Simulation summary

1. ordered W<sub>0.75</sub>Mo<sub>0.25</sub>Se<sub>0.5</sub>S<sub>1.5</sub> [P-6m2, #187]: r2SCAN+rVV10 in-plane (ab) hole effective mass 0.65 m0, m<sub>h</sub>* along c 2.4 m0
2. GaSCl [Pmn2<sub>1</sub>, #31]: r2SCAN+rVV10 number of 4s electrons per gallium atom in filled states 0.9, occupied Ga 4s band center relative to the valence band maximum -7.18 eV, number of 4p electrons per gallium atom in filled states 1.6, number of 3p electrons per sulfur atom in filled states 4.5, occupied S 3p band center relative to the valence band maximum -2.30 eV, number of 3p electrons per chlorine atom in filled states 5.4
3. VRuRh4 [Cmmm]: r2SCAN G 153 GPa, Young's modulus 389 GPa, Poisson's ratio 0.27, D<sub>calc</sub> 11.5 g cm⁻³, bulk modulus −V(∂P/∂V) 280 GPa, universal anisotropy index (5G_V/G<sub>R</sub> + K<sub>V</sub>/K<sub>R</sub> − 6) 0.56
4. In<sub>5</sub>Sn<sub>7</sub> [Pmm2, #25], 119Sn nuclear gamma resonance (NGR) spectrum: r2SCAN average isomer shift relative to CaSnO<sub>3</sub> or SnO<sub>2</sub> 2.88 mm/s
5. TmAl [Pbcm, #57]: r2SCAN stiffness matrix element C<sub>44</sub> 46.5 GPa, stiffness matrix element C<sub>55</sub> 37.0 GPa, stiffness matrix element C<sub>66</sub> 57.6 GPa
6. Cs<sub>2</sub>NaAlBi<sub>2</sub> [Ibam, #72]: r2SCAN+rVV10 shifted to the HSE06 gap index of refraction along a at a wavelength of 589 nm 3.61, refractive index for 589 nm light polarised parallel to the b-axis 3.39, c-axis refractive index at 589 nm 3.82
7. FePaSi<sub>2</sub>O<sub>8</sub> [I-4m2, #119]: r2SCAN+U shifted to the HSE06 gap static refractive index n(0) 2.02, electronic dielectric constant 4.07, refractive index at 589 nm 2.09, optical anisotropy Δn in the long-wavelength limit 0.044, birefringence at 589 nm 0.048, Abbe value 18
8. BaAg<sub>3</sub> [Pmmn, #59]: r2SCAN Ba 5d partial density of states at the Fermi level per eV per Ba atom 0.67, Ag 4d partial density of states at the Fermi level per eV per Ag atom 0.033
9. CsAg<sub>3</sub>SeS [P3m1, #156]: r2SCAN+rVV10 valence-band separation E<sub>v1</sub> − E<sub>v2</sub> 0.00 eV
10. Sr<sub>2</sub>Au<sub>3</sub>In<sub>4</sub>Sn [P-4m2, #115]: r2SCAN mean Bader atomic volume of strontium 20.9 Å^3, mean Bader atomic volume of gold 30.5 Å^3, mean Bader atomic volume of indium 23.9 Å^3, mean Bader atomic volume of tin 28.4 Å^3
11. HfPdPtZn [I-4m2, #119]: r2SCAN plasma frequency ω<sub>p</sub> 2.30 eV, Fermi velocity v<sub>F</sub> (rms) 3.84 ×10⁵ m/s, ρ<sub>0</sub> × λ 41.2 ×10⁻¹⁶ Ω m², minimum plasma frequency 1.12 eV, max. plasma freq. 2.70 eV, electrical resistivity times electron mean free path (ρ·λ) for transport along the best axis 31.0 ×10⁻¹⁶ Ω m²
12. C<sub>14</sub>H<sub>18</sub>Fe [P-1, #2]: r2SCAN+rVV10 calculated energy gap 1.5 eV